Calculated properties

According to ωB97X-D3(BJ), the transition state of the gas-phase protolysis MnCp2 + CH3OH → Mn(CH3O)Cp + CpH (sextet path) has a breaking Mn–C bond length of 2.52 angstrom, a Mn-C Mayer bond order (breaking bond) of 0.61, a breaking H–O bond length of 1.37 angstrom, a H-O Mayer bond order (breaking bond) of 0.28, a d(Mn–O) of the forming bond of 1.98 angstrom and a Mayer bond index for the forming Mn-O bond of 0.52.